B2 MgAg
functional: r2SCAN
B0: 72 GPa
measured: bulk modulus = 68.6 GPa (beta', single crystal, 77 K, from single-crystal elastic constants)